First-principles data

According to optB88-vdW//rev-vdW-DF2, SiH3F_ads → SiH2F_ads + H_ads on silicon-terminated tetragonal MoSi2(112) (remark: the same calculation in rev-vdW-DF2 missed its lab check) has an activation barrier from the adsorbed reactant of 0.38 eV and an energy of the transition state relative to the gas-phase reactant of 0.05 eV.
At the RPBE//rev-vdW-DF2 level, BF2* dissociation to BF* + F* on B/Mo(321) with 23.4 B atoms/nm² (1.11 nm² cell) (remark: the layer has a lower arrangement that the search missed; the barrier may be too high, as the path starts above the reactants' lowest state; the surface itself rearranges; the layer rearranges into a lower form than its reference) shows an activation barrier from the adsorbed reactant of 1.03 eV and an energy of the transition state less that on the clean surface, both relative to the gas of 0.50 eV.
According to rev-vdW-DF2, CH2C(C)C(CH2)CH2(a) → CH2C(C)C(CH)CH2(a) + H(a) on the Ru(10-15) facet (remark: this method missed its lab check) has an activation barrier from the adsorbed reactant of 0.84 eV.
At the RPBE//rev-vdW-DF2 level, the reaction Nb(CH3)Cl2* → NbCl2* + CH3* on Si-terminated NbSi2(10-12) (remark: the surface itself rearranges) shows an activation barrier from the adsorbed reactant of 0.56 eV.
At the optB88-vdW//rev-vdW-DF2 level, CH2C(a) → CHC(a) + H(a) on the Rh(211) facet (remark: the same calculation in rev-vdW-DF2 missed its lab check) shows an activation barrier from the adsorbed reactant of 0.33 eV.
According to optB88-vdW//rev-vdW-DF2, dissociation of adsorbed CH3O into CH3* and O* on Al-terminated θ-CuAl2(001) (remark: the same calculation in rev-vdW-DF2 missed its lab check) has an activation barrier from the adsorbed reactant of 1.05 eV.
At the optB88-vdW//rev-vdW-DF2 level, SiClOCH(CH3)2* dissociation to CH3CH(CH3)O* and SiCl* on the silicon-terminated (021) surface of C49-phase TiSi2 (a < c < b setting) (remark: the same calculation in rev-vdW-DF2 missed its lab check) shows an activation barrier from the adsorbed reactant of 0.44 eV.
At the rev-vdW-DF2 level, the reaction Ir(CH2CHCHCH2)(Cp)* → Ir(CH2CHCCH2)(Cp)* + H* on Ir(111) (remark: this method missed its lab check) shows an activation barrier from the adsorbed reactant of 0.28 eV and an energy of the transition state relative to the gas-phase reactant of -0.74 eV.
According to rev-vdW-DF2, the dissociation of Ta(NH3)Cl2* into Ta(NH3)Cl* and Cl* on N-terminated ε-TaN(10-11) (remark: this method missed its lab check) has an activation barrier from the adsorbed reactant of 0.21 eV.
At the optB88-vdW//rev-vdW-DF2 level, the reaction Ti(CH3)I3* → TiI3* + CH3* on Al-terminated γ-TiAl(110) (remark: the same calculation in rev-vdW-DF2 missed its lab check) shows an activation barrier from the adsorbed reactant of 0.52 eV.
According to RPBE//rev-vdW-DF2, the reaction C2H2* → CHC* + H* on Al/Sc-terminated Al3Sc(111) has an activation barrier from the adsorbed reactant of 1.52 eV and an energy of the transition state relative to the gas-phase reactant of -0.19 eV.
According to optB88-vdW//rev-vdW-DF2, scission of surface-bound Ti(NH2)Cl3 into surface-bound TiCl3 and NH2 on the N/Ti termination of TiN(100) (remark: the same calculation in rev-vdW-DF2 missed its lab check) has an activation barrier from the adsorbed reactant of 1.75 eV.
According to RPBE//rev-vdW-DF2, SiCl2N(CH3)2(ads) → N(CH3)2(ads) + SiCl2(ads) on δ-Ni2Si(100) with Ni termination, axes b < a < c has an activation barrier from the adsorbed reactant of 1.30 eV.